DFT-r2SCAN run on Ti2Ir2Au2Al (I4/mmm) finished: volume = 15.4 Å³ per atom
r²SCAN+rVV10 run on NaHg2InTe4 (I-42m) finished: magnetic moment = 0.00 μB per atom
r²SCAN+U, at the ground state's structure run on Y7H2O7F5 (R3) finished: estimated depth of Ce³⁺'s 5d level below the conduction band = 0.97 eV
DFT-r2SCAN run on triclinic As15Bi2Nd15O64 (P1) (remark: 4f levels left out) finished: calculated band gap = 2.69 eV
DFT-r2SCAN run on orthorhombic GaSi3Ta5 (121) (Pnma) finished: surface energy = 1.99 J/m²
r²SCAN+rVV10 run on tetragonal Al2Cl12Ga2HgS16Zn15 (P-4) finished: shear modulus = 18 GPa, Young's modulus = 45 GPa
DFT-r2SCAN run on La3Ti2N6 (I4/mmm) finished: density = 6.19 g/cm³, energy above competing phases = -62 meV/atom, cohesive energy = 6.17 eV/atom, states at Fermi level = 0.24 per eV per atom
DD-r²SCANH with spin-orbit coupling run on rhombohedral AlB3O9Sr3 (R-3) finished: excess of the least direct gap over the band gap by DD-r2SCANH = 0.12 eV
r²SCAN+rVV10 run on rhombohedral F6KOs (11-20) (R-3) finished: semilocal electron affinity = 5.68 eV, semilocal ionisation energy = 7.92 eV
DFT-r2SCAN run on tetragonal AgAlHg2Te4 (I-42m) finished: magnetic moment = 0.00 μB per atom
DFT-r2SCAN run on Re2N (P63/mmc), no spin finished: volume = 11.4 Å³ per atom
DFT-HSE06 run on orthorhombic GaLiO5Zn3 (Pna2_1) finished: calculated least direct gap = 3.25 eV, density = 5.10 g/cm³, energy above competing phases = 14 meV/atom